DFT results

Compound; Symmetry; Functional; Shear modulus (Hill average) [GPa]; Young's modulus (Hill average) [GPa]; Elastic constant C11 [GPa]; Elastic constant C12 [GPa]; Elastic constant C13 [GPa]; Elastic constant C33 [GPa]
tetragonal ordered AlP0.8Sb0.2; I-4m2; GFN1-xTB (tight binding); 23.23; 62.86; 123.3; 33.91; 56.16; 101.8